DFT results

| Compound | Space group | System | Method | Calculated width of the largest electronic gap close to E_F [eV] | Calculated occupied-unoccupied gap [eV] |
|---|---|---|---|---|---|
| Hg5ZnTe6 | P3m1 | neutral Te vacancy (site 6 of 6), 48-atom cell | Hartree-Fock | 5.746 | 5.746 |